Computed values

[r2SCAN] amorphous In-Zn oxide (In:Zn = 1:3), O atom (bonded to 2 In and 2 Zn at 2.00 to 2.29 Å), defect-free, quenched sample 3 (remark: such values missed their lab check; a learned potential made the glass): nuclear quadrupole coupling constant C_Q of ¹⁷O = 1.78 MHz, electric field gradient asymmetry parameter = 0.37
[a collision-limit estimate on r2SCAN-D4//PBE0-D3(BJ)] gas-phase reaction SnCl3 → SnCl2 + Cl (remark: not checked against measurements): maximum possible log10 k∞ at 200 °C, k∞ in s⁻¹ = -5.7, maximum possible log10 k∞ at 300 °C, k∞ in s⁻¹ = -1.8, maximum possible log10 k∞ at 400 °C, k∞ in s⁻¹ = 0.9
[RPBE//rev-vdW-DF2] N(CH3)2 adlayer on the Si-terminated MoSi2(112) surface (tetragonal phase), cell cross-section 1.24 nm^2 (remark: not checked against measurements): average formation energy per adsorbate at a coverage of 0.8 nm⁻², relative to gas-phase CH4, NH3 and H2 = 1.52 eV, average formation energy per adsorbate at a coverage of 1.6 nm⁻², relative to gas-phase CH4, NH3 and H2 = 1.55 eV, average formation energy per adsorbate at a coverage of 2.4 nm⁻², relative to gas-phase CH4, NH3 and H2 = 1.66 eV, average formation energy per adsorbate at a coverage of 3.2 nm⁻², relative to gas-phase CH4, NH3 and H2 = 1.74 eV, average formation energy per adsorbate at a coverage of 4.0 nm⁻², relative to gas-phase CH4, NH3 and H2 = 1.89 eV, average formation energy per adsorbate at a coverage of 4.8 nm⁻², relative to gas-phase CH4, NH3 and H2 = 2.09 eV
[rev-vdW-DF2] the reaction NH3* + F* → NH2* + HF* on Rh(211) (remark: not checked against measurements): reaction energy with each species adsorbed separately = 0.29 eV
[a collision-limit estimate on ωB97M-V//PBE0-D3(BJ)] the gas-phase reaction BCl2(NiPr2) → BCl2 + NiPr2 (remark: not checked against measurements): maximum possible log10 k∞ at 200 °C, k∞ in s⁻¹ = -36.3, maximum possible log10 k∞ at 300 °C, k∞ in s⁻¹ = -26.4, maximum possible log10 k∞ at 400 °C, k∞ in s⁻¹ = -19.5
[scalar-relativistic r2SCAN] isolated system of one neutral copper atom and one neutral niobium atom, lowest electronic state found, relative to the separated-atom limit (remark: not checked against measurements): interaction potential at an internuclear distance of 0.7 Å = 553.9 eV, interaction potential at an internuclear distance of 0.8 Å = 315.0 eV, interaction potential at an internuclear distance of 0.9 Å = 187.8 eV, interaction potential at an internuclear distance of 1 Å = 115.3 eV, interaction potential at an internuclear distance of 1.1 Å = 71.52 eV, interaction potential at an internuclear distance of 1.2 Å = 44.33 eV
[ωB97X-D3(BJ)] transition state of the gas-phase reaction HfCpCl3 + SiH(NH2)3 → HfHCl3 + Si(NH2)3(cyclo[CHCHCHCHCH]), singlet path; second reactant: a molecular model of a hydride on nitride; surface modeled: silicon nitride (remark: another of the model's groups binds in the highest saddle, which may lie too low): modulus of the imaginary frequency ω‡ = 124 1/cm, length of the additional Hf-Si bond between the two reactants = 2.95 angstrom, Hf-Si Mayer bond order (extra bond between the reactants) = 0.27, length of the additional Hf-N bond between the two reactants = 2.27 angstrom, Hf-N Mayer bond order (extra bond between the reactants) = 0.54, net charge of the first reactant fragment from Hirshfeld population analysis = -0.09 e
[r2SCAN] fluorite-type CoSi2, Co-vacancy-assisted migration of Co-site Zr, path: the lowest for long-range travel (remark: a rival form or path lies close; not checked against measurements): volume of migration, defined as +∂Em/∂p = 2.0 Å³, strain derivative of the migration barrier for biaxial strain in the (001) plane (tensile positive), minimum over orientations = -87 meV/%, dE_m/dε for in-plane biaxial strain, (001) plane (ε > 0 in tension, max. over orientations) = 52 meV/%, minimum strain derivative of the migration barrier over orientations, uniaxial stress along [100] (tensile strain positive) = -51 meV/%, maximum strain derivative of the migration barrier over orientations, uniaxial stress along [100] (tensile strain positive) = 36 meV/%
[r2SCAN-D4//ωB97X-D3(BJ)] gaseous RuHCl2⁺, triplet, cation of: dichlorohydridoruthenium (remark: the singlet is spin-contaminated, so the true gap is probably about twice this): E(singlet) − E(triplet) = 0.30 eV
[r2SCAN+rVV10] wurtzite AlN with Zn on 16.7% of the cation sites and Zr on 16.7% of the cation sites, (0001) film at -1% biaxial strain, one quasi-random Al32Zn8Zr8N48 cell (remark: not checked against measurements): a-axis lattice parameter = 3.188 angstrom, cell parameter c = 5.106 angstrom
[DD-r2SCAN] InGaZnO4 in No. 10, nearest-neighbor N_O–N_O pair, cation-ordered phase, lowest-total-energy configuration at each defect charge (remark: the pair may not be bound; not checked against measurements): min eig(Pij), elastic dipole tensor, q = -2, EF − E_VBM = 0 (positive for expansion) = -1.5 eV, elastic dipole tensor, middle principal component, q = -2, EF at VBM, positive if the defect expands the lattice = 6.8 eV, elastic dipole tensor, max. principal value (q = -2, EF at VBM, > 0 for expansion) = 7.4 eV
[PBE0-D3(BJ)//ωB97X-D3(BJ)] loss of Cl⁻ from VCl3(SH) on gas-phase electron attachment to leave neutral VCl2(SH) (remark: not checked against measurements): 0 K thermochemical limit for the reaction = -0.36 eV
[scalar-relativistic r2SCAN] isolated system of one neutral copper atom and one neutral molybdenum atom, putative electronic ground state: ΔE from the lowest to the next-lowest electronic configuration found at R = 0.8 Å = 0.79 eV, ΔE from the lowest to the next-lowest electronic configuration found at R = 0.9 Å = 0.97 eV, ΔE from the lowest to the next-lowest electronic configuration found at R = 1 Å = 0.98 eV, ΔE from the lowest to the next-lowest electronic configuration found at R = 1.1 Å = 0.43 eV, ΔE from the lowest to the next-lowest electronic configuration found at R = 1.2 Å = 0.42 eV, ΔE from the lowest to the next-lowest electronic configuration found at R = 1.3 Å = 0.05 eV
[B2GP-PLYP-D3(BJ)//ωB97X-D3(BJ)] fragmentation of an isolated Co2(CO)8 molecule into Co(CO)4⁻ and Co(CO)4 upon electron attachment (remark: not checked against measurements; spin-contaminated): 0 K thermochemical limit for the reaction = -2.17 eV
[r2SCAN] amorphous In-Ga-Zn oxide (In:Ga:Zn = 1:4:1), Ga atom (bonded to 5 O at 1.87 to 2.09 Å), defect-free, quenched sample 2 (remark: such values missed their lab check; a learned potential made the glass): ⁷¹Ga quadrupole coupling constant (C_Q) = 17.1 MHz, electric field gradient asymmetry parameter = 0.65
[RPBE] Al2Ti in Cmmm, interstitial C, with the a axis shorter than b (remark: not checked against measurements): formation energy relative to the most stable C site in the extreme Al-rich limit, where a native defect has zero formation energy = 0.00 eV, formation energy relative to the most stable C site in the extreme Ti-rich limit, where a native defect has zero formation energy = 0.00 eV, relative formation energy of C (most stable site = 0) at chemical potentials midway between the two limits = 0.00 eV
[optB88-vdW//rev-vdW-DF2] SiI3OC(CH3)(CHC(CH3)(O))_ad → acac_ad + SiI3_ad on RhSi(011) (MnP prototype, Si termination, b < a < c), acac: acetylacetonate (remark: the same calculation in rev-vdW-DF2 missed its lab check; only an estimate, as no saddle converged; a reactant or product has no intact minimum; further bonds break past the saddle): apparent activation barrier, referenced to the gas-phase reactant = -2.11 eV
[r2SCAN] amorphous In-Ga oxide (In:Ga = 2:1), In atom (bonded to 6 O; to 5 O without the defect; 3.72 Å from the defect) at an O vacancy holding one H (charge +1; as H on metal; the missing O was bonded to 1 In and 2 Ga; nearest metals Ga at 2.1 Å, Ga at 2.5 Å, In at 3.1 Å, Ga at 3.2 Å and Ga at 3.6 Å) (remark: such values missed their lab check, which had only other elements; a learned potential made the glass): ¹¹⁵In C_Q = -190 MHz, electric field gradient asymmetry parameter = 0.44
[PBEsol ΔSCF on r2SCAN+rVV10 geometries] pristine W(110), C atom (in C6H18HfN3; bonded to 3 H and N; one of 6 alike) of the adsorbed product of the step Hf(NMe2)4 → Hf(NMe2)3* + NMe2*, 0.88 nm⁻² coverage (remark: its lab check passed, but had no case like this; the product may have lower forms): C 1s core-level binding energy (CLBE, Fermi-level reference, aligned to one measured peak) = 285.42 eV
[HSE06] alpha-GaN, N_Ga center, charge -1, spin 1/2, about Cs symmetry, nucleus: N with 2 N at 1.46 Å, part of the defect and with the most spin: integrated p spin density inside the atomic PAW sphere = 0.504 electrons
[a mean-field microkinetic model on r2SCAN+rVV10//rev-vdW-DF2 (worse than guessing on published processes)] thermal ALD of Mo on Mo(110) using MoO2(acac)2 followed by (CH3)2NNH2, doses: 10 Pa for 2 s then 100 Pa for 10 s, with 5 s purges, acac: acetylacetonate (remark: this model missed its lab check; the model has no sink for the precursor's carbon, so any that stays limits growth; no growth of Mo, with solid C favoured; that may be false, as this functional puts deposition too far uphill): net GPC (Mo, 200 °C) = 0.00 atoms/nm², net GPC (Mo, 300 °C) = 0.00 atoms/nm², net GPC (Mo, 400 °C) = 0.00 atoms/nm²
[RPBE-D3//r2SCAN+rVV10] Si(nPr)Cl3 adsorbed on 4H-SiC(0001), with one OH on each top Si atom, molecular adsorption, coverage 1.02 nm⁻² (remark: not checked against measurements; an idealized termination): E_slab+ads − E_slab − E_ads,free = -0.51 eV
[PBEsol] AlN in P63mc, ordered alloy with P on 1 of 8 N sites, wurtzite structure, neutral Al8N7P cell of symmetry P3m1, in shear on (10-10) along [-12-10], other stresses relaxed: shear stress (true) at 1.4% applied shear strain = 1.36 GPa, shear stress (true) at 3.5% applied shear strain = 3.36 GPa, shear stress (true) at 7% applied shear strain = 6.47 GPa, shear stress (true) at 10.5% applied shear strain = 9.09 GPa, shear stress (true) at 14% applied shear strain = 10.9 GPa, shear stress (true) at 15.8% applied shear strain = 11.4 GPa
[transition-state theory on HSE06-D3(BJ)//r2SCAN+rVV10] hydroxylated monoclinic ZrO2(-111), with 4.5 bridging OH per nm², tetrakis(dimethylamido)hafnium adsorbed on a full inhibitor layer of (dimethylamino)trimethylsilane (bound by SiMe3(NMe2) + H* → SiC3H9* + C2H7N; 3.0 per nm²), 1.33 nm² cell (remark: not checked against measurements; with estimated vibrations): lg(k_des/s⁻¹), molecular desorption, T = 150 °C = 11.1, lg(k_des/s⁻¹), molecular desorption, T = 250 °C = 12.6
[ωB97M-V//ωB97X-D3(BJ)] gaseous Ge, name: germanium atom (remark: not checked against measurements; an atom's spin-orbit lowering may be too small): adiabatic ionization energy (AIE) = 7.66 eV
[rev-vdW-DF2] HCOO* → CO2* + H* on Co(0001): stretched C-H bond length in the TS geometry (bond breaking) = 1.52 angstrom, ν‡ (magnitude of the imaginary frequency, fixed slab) = 663 1/cm, net QTAIM charge on the adsorbate in the transition state = -0.93 e, ΔE_ZPE‡ for the forward reaction = -0.18 eV
[scalar-relativistic CCSD(T)] isolated system of one neutral palladium atom and one neutral cadmium atom, lowest-energy electronic solution found, classical scattering integral over the repulsive part of the pair potential, energy as ECM (remark: not checked against measurements): cross section for momentum transfer at an energy of 100 eV = 5.28 Å², cross section for momentum transfer at an energy of 300 eV = 3.38 Å²
[harmonic transition-state theory on r2SCAN+rVV10//rev-vdW-DF2] dissociation of adsorbed SiH2I into adsorbed SiHI and an adsorbed H atom on Si-terminated IrSi(011) (axes b < a < c) (remark: the same calculation in rev-vdW-DF2 missed its lab check on barriers): log10 kf(200 °C) in s⁻¹ = 10.7, log10 kf(300 °C) in s⁻¹ = 11.2, log10 kf(400 °C) in s⁻¹ = 11.5, 300 °C reverse rate constant per site at unit coverages, log10(k/s⁻¹) = 8.0
[DD-RSH-CAM] α-Si3N4 in No. 159, P_i center: nearest-neighbour P–N distance, charge state +3 = 1.80 angstrom, nearest-neighbour P–N distance, charge state +2 = 1.77 angstrom, nearest-neighbour P–N distance, charge state +1 = 1.84 angstrom, nearest-neighbour P–N distance, charge state 0 = 1.84 angstrom, nearest-neighbour P–N distance, charge state -1 = 1.88 angstrom, nearest-neighbour P–Si distance, charge state -3 = 2.17 angstrom
[HSE06 on r2SCAN geometries] amorphous indium gallium zinc oxide with an atomic ratio of In:Ga:Zn = 2:1:3, O atom (bonded to 2 In and 1 Ga at 1.79 to 2.20 Å), defect-free, melt-quenched sample 2 (remark: such values missed their lab check; a learned potential made the glass): nuclear quadrupole coupling constant C_Q of ¹⁷O = 5.17 MHz
[RPBE] WSi2 in I4/mmm, Co on W's site (remark: it's magnetic in only some functionals): on-site magnetic moment of the Co point defect, component along the net moment of the supercell = 0.00 μB
[optB88-vdW//r2SCAN+rVV10] amorphous SiO2 with 4.1×10¹⁴ OH/cm², Mo(C6H6)2 adsorbed on a full inhibitor layer of acetic acid (bound by AcOH + OH* → C2H3O2* + H2O; 3.4 per nm²), simulation cell cross-section 1.45 nm² (remark: not checked against measurements; a structure isn't fully relaxed; one patch of a glass that a learned potential made; the slab has a lower form): adsorption energy for molecular (undissociated) adsorption, negative if favourable = -0.90 eV